DFT results

Q: What does optB86b-vdW give for PdPtHfS6 (P312, trigonal)?
A: The density ρ is 5.99 g/cm^3 and the formation energy with respect to competing phases is 109 meV atom⁻¹.

Q: What does r2SCAN+rVV10 give for Nb2Se9 (P-1, triclinic)?
A: The density ρ is 5.21 g/cm^3, the formation energy with respect to competing phases is -6 meV atom⁻¹ and the cohesive energy (E_coh) is 4.03 eV atom⁻¹.